| formula | symmetry | system | theory | remark | result |
|---|---|---|---|---|---|
| gas-phase reaction Ru(NH2)Cl3 + NH3 → Ru(NH2)2Cl2 + HCl | - | - | transition-state theory with Eckart tunneling on ωB97M-V//ωB97X-D3(BJ) | this method missed its lab check on rates; the pair may be trapped as a complex | log10 of the rate constant in cm³ molecule⁻¹ s⁻¹ (100 °C, high-pressure limit) -15.0; log10 of the rate constant in cm³ molecule⁻¹ s⁻¹ (200 °C, high-pressure limit) -14.7; log10 of the rate constant in cm³ molecule⁻¹ s⁻¹ (300 °C, high-pressure limit) -14.5; log10 of the rate constant in cm³ molecule⁻¹ s⁻¹ (400 °C, high-pressure limit) -14.3 |
| TiSi2 (titanium disilicide) | Fddd, orthorhombic | freestanding 1.24-nm-thick (010)-oriented thin film, with a the shortest axis and c the longest, 18 atomic layers, both faces Si-terminated and cut 0.72 Å above the next Ti layer, with 4.9 F atoms/nm² adsorbed in an ordered layer on the top face, 300 K, current along [100], by projection on atomic spheres | r2SCAN | - | share of the ballistic conductance (on the adsorbed F) 0.6 %; share of the ballistic conductance (layer 1 from the top, Si) 2.1 %; share of the ballistic conductance (layer 2 from the top, Ti) 11.0 %; share of the ballistic conductance (layer 3 from the top, Si) 1.4 %; share of the ballistic conductance (layer 4 from the top, Si) 1.1 %; share of the ballistic conductance (layer 5 from the top, Ti) 10.7 % |
| 3C-SiC | F-43m | Mo on Si's site, 3C polytype, charge 0, spin 1, about Td symmetry, nucleus: C with 4 Si at 1.89 Å, 3.62 Å from the atom with the most spin, mean of 12 alike | HSE06 | - | isotropic ¹³C hyperfine coupling a -0.19 MHz; axial ¹³C hyperfine coupling b (A∥ = a + 2b) 0.38 MHz; net spin on the atom (in its Voronoi cell) 0.001 electrons |
| fivefold site on the (100) surface of ScF3 | - | ligand transfer F* + BCl3 → Cl* + BFCl2, which hands Cl to a top Sc atom (originally bonded to 5 F; already with 2 Cl in place of as many F), 1.62 nm² cell | RPBE//r2SCAN+rVV10 | not checked against measurements; other bonds change too | reaction energy (from the separated reactants to the separated products) -0.41 eV; reaction energy (from the separated reactants to the adsorbed products, before desorption) -0.65 eV; desorption energy of the gaseous product 0.23 eV |
| hydroxylated α-Al2O3(0001), with 15.3 bridging OH per nm² | - | C atom (in a molecule with no bond to the surface; bonded to 3 H and C) of intact adsorbed BuOH, coverage 0.73 per nm² | r2SCAN+rVV10 | - | shortest bond length C-H 1.09 Å; longest bond length C-H 1.10 Å; bond length C-C 1.52 Å; height above the adsorbate-free surface's top heavy atom 3.3 Å |
| single Ca atom on freestanding monolayer 1H-MoSe2 with a V_Mo defect | - | - | RPBE on r2SCAN+rVV10 geometries | not checked against measurements; a trap on the path costs more to leave; leaving the opening costs more | barrier to pass through the sheet from where it lands 0.37 eV |
| F/Si(100)-(2×1) (1 ML, one F per dimer atom) | - | F atom (in C4F5; bonded to C; F-C 1.35 Å) of reacted hexafluorobutadiene (split into C4F5 (on Si) and F (on Si)), coverage 0.85 per nm² | r2SCAN ΔSCF on r2SCAN+rVV10 geometries | not checked against measurements; other products may be lower | core-level F 1s binding-energy shift (relative to F bonded to C in gaseous C4F6, F-C 1.35 Å) -0.88 eV; initial-state part of the F 1s shift (relative to F bonded to C in gaseous C4F6, F-C 1.35 Å) 0.53 eV; final-state (screening) part of the F 1s shift (relative to F bonded to C in gaseous C4F6, F-C 1.35 Å) -1.41 eV |
| reaction Si(CH3)(N(C(CH3)(NCH3))(CH3))* → Me-amd* + SiCH3* on Co(0001) | - | Me-amd: N,N'-dimethylacetamidinate | harmonic transition-state theory on optB88-vdW//rev-vdW-DF2 | the same calculation in rev-vdW-DF2 missed its lab check on barriers | log10 of the forward rate constant in s⁻¹ (200 °C) 11.0; log10 of the forward rate constant in s⁻¹ (300 °C) 11.4; log10 of the forward rate constant in s⁻¹ (400 °C) 11.6; log10 of the backward rate constant in s⁻¹ (300 °C, per site at unit coverages) 9.3 |
| ScBr3 adsorbed on the mixed aluminum/scandium-terminated (111) face of Al3Sc already covered with 10.3 hydrogen atoms per square nanometer | - | 1.16 nm² cell | rev-vdW-DF2 | - | shortest bond from adsorbate Sc to surface Al 2.91 Å; shortest bond from adsorbate Br to surface Sc 2.84 Å; Sc-Br bond length within the adsorbate 2.58 Å |
| amorphous gallium-zinc oxide (1:5 Ga:Zn) | - | Zn atom (bonded to 4 O; 2.46 Å from the defect) at interstitial H (charge +1; as a hydroxyl; nearest metals Zn at 2.5 Å, Ga at 2.5 Å, Zn at 2.5 Å, Zn at 2.6 Å and Zn at 2.7 Å) | r2SCAN | such values missed their lab check; a learned potential made the glass | quadrupole coupling C_Q of ⁶⁷Zn 24.7 MHz; field-gradient asymmetry η 0.77 |
| the aqueous oxidation of the Si-Si bond of Si(SiH3)(OH)2-SiH3 (a cluster model of silicon) by H2O2 | - | 6 further explicit waters, etchant at 1 mol/L, multistep oxidation | PBE0-D3(BJ)/SMD//B3LYP-D4 | this method missed its lab check; the change with temperature is unreliable | log10 of the Eyring rate per bond in s⁻¹ (80 °C, 1 mol/L of etchant) 0.2 |
| Cl/Ge(100)-(2×1) (two Cl per dimer, one on each atom) | - | one impact of a neutral 25 eV Ar atom, incident along the normal, on a line that passes 0.90 Å from Cl 2.0 Å above the top and 0.65 Å from Ge at the top, slab at 0 K, depths below the host's highest atom, negative above it | r2SCAN molecular dynamics | one trajectory, not a mean | kinetic energy of the projectile (at 1.2 fs) 25.01 eV; kinetic energy of the projectile (at 7.1 fs) 24.94 eV; kinetic energy of the projectile (at 13 fs) 24.09 eV; kinetic energy of the projectile (at 19.3 fs) 19.33 eV; kinetic energy of the projectile (at 25.1 fs) 11.13 eV; kinetic energy of the projectile (at 26.9 fs) 9.50 eV |